scalar-relativistic LDA gives the Sb + Xe system (two neutral atoms in free space) (lowest-energy state found, zero impact parameter, as a function of c.m. collision energy) (remark: not checked against measurements) a classical turning point at 1 eV of 2.606 Å, a classical turning point at 3 eV of 2.265 Å, a classical turning point at 10 eV of 1.943 Å, a classical turning point at 30 eV of 1.639 Å, a classical turning point at 100 eV of 1.298 Å and a classical turning point at 300 eV of 1.016 Å.
DFT-PBEsol gives one Rh atom adsorbed on the bare (0001) surface of α-Al2O3 (remark: the same calculation in r2SCAN+rVV10 missed its lab check on barriers) a surface migration energy by the hopping mechanism, easiest direction of 0.449 eV.
CCSD(T)//PBE0-D3(BJ) gives the gas-phase reaction SiMe(OMe)3 + NH3 → SiMe(NH2)(OMe)2 + MeOH (remark: not checked against measurements) a reaction enthalpy at 298 K of 50.5 kJ/mol.
DFT (r2SCAN) predicts that an In atom (bonded to 6 O at 2.14 to 2.40 Å) in amorphous In-Ga-Zn oxide (In:Ga:Zn = 2:1:1) (defect-free, quenched sample 1) (remark: such values missed their lab check, which had only other elements; a learned potential made the glass) has a ¹¹⁵In quadrupolar coupling constant C_Q of -199 MHz and an asymmetry parameter η of the electric field gradient tensor of 0.60.